Calculated properties

PET-OMAD-S (machine-learned potential) gives ordered ZnS0.5Se0.5 (P-4m2) an energy relative to the P3m1 phase of -4.08 meV per atom.
DFT (LDA) gives 2H-SiC (wurtzite-type initial configuration) (remark: doubtful: it includes the strain energy of another functional's geometry) an energy relative to the P3m1 phase of 3.19 meV per atom.
DFT (r2SCAN) gives zinc-blende Si0.5Ge0.5 (remark: doubtful: it includes the strain energy of another functional's geometry) an energy relative to the P3m1 phase of -1.08 meV per atom.
revTPSS predicts that rock-salt GeC (Fm-3m) (remark: doubtful: it includes the strain energy of another functional's geometry) has an energy relative to the P3m1 phase of 736.5 meV per atom.
revTPSS predicts that RuNi (R-3m) (remark: doubtful: it includes the strain energy of another functional's geometry) has an energy relative to the P3m1 phase of 8.29 meV per atom.
DFT-PBEsol gives ordered Mg0.75Zn0.25O (Cmmm) (remark: doubtful: it includes the strain energy of another functional's geometry) an energy relative to the P3m1 phase of -76.41 meV per atom.